1. the reaction AlH2(N(CH3)3)* → AlH(N(CH3)3)* + H* on Ni(111): harmonic transition-state theory on rev-vdW-DF2 (remark: this method missed its lab check on barriers) log10 kf(200 °C) in s⁻¹ 13.0, log10 kf(300 °C) in s⁻¹ 13.1, log10 kf(400 °C) in s⁻¹ 13.1, log10 of the reverse rate constant in s⁻¹ at 300 °C, per site at unit coverages 11.2
2. *N(CH₃)₂ → *CH₃NCH₂ + *H on NiSi₂(111) (Si-terminated): harmonic transition-state theory on optB88-vdW//rev-vdW-DF2 (remark: the same calculation in rev-vdW-DF2 missed its lab check on barriers) log10 kf(200 °C) in s⁻¹ 3.3, log10 kf(300 °C) in s⁻¹ 4.9, log10 kf(400 °C) in s⁻¹ 6.0, log10 of the reverse rate constant in s⁻¹ at 300 °C, per site at unit coverages 9.4
3. CCHO* dissociation to CCO* + H* at the (101̄1) surface of ruthenium: harmonic transition-state theory on optB88-vdW//rev-vdW-DF2 (remark: the same calculation in rev-vdW-DF2 missed its lab check on barriers) log10 kf(200 °C) in s⁻¹ 8.7, log10 kf(300 °C) in s⁻¹ 9.7, log10 kf(400 °C) in s⁻¹ 10.4, log10 of the reverse rate constant in s⁻¹ at 300 °C, per site at unit coverages 4.6
4. CH₃C(O)CC(CH₃)O* → CH₃C(C)O* + CH₃CO* on Ru/Si-terminated RuSi(110) with the CsCl structure: harmonic transition-state theory on optB88-vdW//rev-vdW-DF2 (remark: the same calculation in rev-vdW-DF2 missed its lab check on barriers) log10 kf(200 °C) in s⁻¹ 0.3, log10 kf(300 °C) in s⁻¹ 2.4, log10 kf(400 °C) in s⁻¹ 3.8, log10 of the reverse rate constant in s⁻¹ at 300 °C, per site at unit coverages 6.8